First-principles data

Crystal; Symmetry; Functional; Lattice constant a [Å]; Lattice constant b [Å]; Lattice constant c [Å]; Density [g/cm³]; Mean distance to the nearest neighbour [Å]; Β of the conventional cell [°]
ordered YTa₀.₅Nb₀.₅O₄; C2; GGA-PBE; 7.069; 11.08; 5.106; 6.391; 1.968; 131.1